Ag2GaAlTe4 [I-4], (110) surface, ending in Te over AgGa, from the bulk band edges
functional: hybrid DFT (HSE06)
E_vac − E_VBM: 5.50 eV

K3ZnH5 [No. 140], (110) surface, terminated by K2H2 over K, from the bulk band edges
functional: hybrid DFT (HSE06)
E_vac − E_VBM: 4.88 eV

SrCa5O6 [No. 12], (10-1) surface, terminated by SrCa5O6 over SrCa5O6, from the bulk band edges
functional: DFT (r2SCAN)
E_vac − E_VBM: 4.26 eV

SrPdWO6 [P312], (11-20) surface, ending in O over O, from the bulk band edges
functional: DFT (r2SCAN)
E_vac − E_VBM: 7.02 eV

AgAlSeS [No. 9], (110) surface, terminated by Ag over Se and Ag, from the bulk band edges
functional: hybrid DFT (HSE06)
E_vac − E_VBM: 6.24 eV

SrCu2O2 [No. 141], (001) surface, terminated by half a layer of SrO2 over 2 Cu, from the bulk band edges
functional: hybrid DFT (HSE06)
E_vac − E_VBM: 4.47 eV

Ca4GeSe5 [I4], (100) surface, ending in GeSe over CaSe, from the bulk band edges
functional: hybrid DFT (HSE06)
E_vac − E_VBM: 5.36 eV

CaLa2Se4 [No. 122], (001) surface, terminated by half a layer of Ca over 2 Se, from the bulk band edges
functional: r2SCAN+rVV10
E_vac − E_VBM: 4.81 eV